* NbWTe4 (P-3m1), neutral W vacancy, 48-atom cell, from the pure elements: MACE-MPA-0 (machine-learned potential) (remark: doubtful: it includes the strain energy of another functional's geometry) energy of formation 1.29 eV